Simulation summary

Formula & Symmetry & System & Theory & Remark & Result \\
\hline
monoclinic hafnium dioxide & - & Ca dopant on a Hf site (CaHf), total magnetization (μB): 1 for q = -1, 0 for q = -2 & HSE06 & one charge is never the lowest (negative U); such barriers missed their lab check, and real ones can be far lower & classical electron capture barrier at charge -1 from the configuration coordinate diagram 2.48 eV \\
β-gallia & C2/m, No. 12 & C dopant on an O site (CO), O site surrounded by 3 Ga atoms averaging 1.87 Å away, m$_{tot}$(q = +5) = 1 μB, m$_{tot}$(q = +4) = 0 μB & r2SCAN & it has rearranged away from the named sites; the same atoms are lower as another defect; an unsure charge correction; one vibration describes it poorly; one charge would lose its carrier to a band; the host also self-traps holes; such barriers missed their lab check, and real ones can be far lower & ΔE$_b$ for hole capture, q = +4 (classical, from potential energy curves along the configuration coordinate) 0.64 eV \\
bixbyite indium sesquioxide & Ia-3, No. 206 & Cu dopant on an In site (CuIn), In site with 6 O ligands, mean bond length 2.18 Å, net spin moment 2 μB when the charge is 0 and 1 μB when it is -1, metastable geometry at charge -1 & DD-r²SCAN & from an extrapolated curve; such barriers missed their lab check, and real ones can be far lower & classical electron capture barrier at charge 0 from the configuration coordinate diagram 0.02 eV \\
beta-Si3N4 & P63/m & vacancy of N, on the N site with 3 Si neighbours at a mean 1.74 Å, net spin 0 μB at charge -1 and 1 μB at charge -2, in a metastable form at charge -2 & DD-r²SCAN & from an extrapolated curve; such barriers missed their lab check, and real ones can be far lower & classical electron capture barrier at charge -1 from the configuration coordinate diagram 0.09 eV \\